First-principles data

Q: What does optB88-vdW//rev-vdW-DF2 give for CCCC* → CCC* + C* on Ir(111) (remark: not checked against measurements)?
A: The reaction energy (each species adsorbed separately) is -0.32 eV.

Q: What does LAK with a full core hole on r²SCAN geometries give for an O atom (neighbours Zn at 1.89 Å (which has 4 O), Zn at 1.97 Å (5 O), In at 2.09 Å (6 O)) in amorphous phase of InGaZnO4 (270 K/ps quench) (defect-free, quenched sample 2, 1 eV broadening, energy scale calibrated to ZnO's measured peak) (remark: such values missed their lab check; a learned potential made the glass)?
A: The onset of the O K-edge absorption (where the cross-section reaches 0.25 Mb) is 531.28 eV, the centroid of the O K-edge absorption (over 528 to 548 eV) is 538.49 eV, the peak energy of the O K-edge absorption (1st of 3 peaks) is 533.7 eV, the peak energy of the O K-edge absorption (2nd of 3 peaks) is 538.2 eV and the peak energy of the O K-edge absorption (3rd of 3 peaks) is 544.7 eV.

Q: What does r²SCAN ΔSCF on r²SCAN+rVV10 geometries give for a C atom (bonded to 3 H and N; C-N 1.45 Å) of intact adsorbed ZrCp(NMe2)3 on pristine (0001) facet of α-phase Al2O3 (coverage 0.73 per nm²) (remark: its lab check passed, but had no case like this; partly dissociated, with a bond stretched by over 18%; at best metastable, as a reacted form is lower)?
A: The core-level C 1s binding energy (from the vacuum level of the adsorbate-free surface, calibrated to one measured line) is 291.01 eV.

Q: What does ωB97X-D3(BJ) give for gaseous Sb(NMe2)⁺ (doublet, cation of: (dimethylamido)antimony)?
A: The zero-point energy is 2.252 eV.